Simulation summary

Ta2NbW5 (space group I4/mmm), (100) surface, 6.8 Å film
functional: r²SCAN
work function φ: 4.80 eV

AuPt2 (space group I4/mmm), (110)-oriented surface, 9.9 Å thick
functional: HSE
work function φ: 5.60 eV

Ag3LaSb2 (space group P-3m1), (10-10)-oriented surface, 16.0 Å thick
functional: mBEEF
remark: doubtful
work function φ: 4.28 eV

Pt4Rh3Ru2 (space group C2/m), (100)-oriented surface, 21.8 Å thick
functional: HSEsol
work function φ: 5.12 eV